Calculated properties

amorphous form of InGaZnO₄, O atom (bonded to 2 In and 1 Ga; 2.93 Å from the defect) at an O vacancy holding one H (charge -1; as H on metal; the missing O was bonded to 3 In and 1 Zn; nearest metals Zn at 1.6 Å, In at 2.0 Å, In at 2.3 Å, In at 2.5 Å and Ga at 3.6 Å) by HSE06 on r2SCAN geometries (remark: such values missed their lab check; a learned potential made the glass; metals trap two of the electrons, and in HSE06 such forms are almost never as stable as charge +1) → oxygen-17 quadrupolar coupling C_Q 4.64 MHz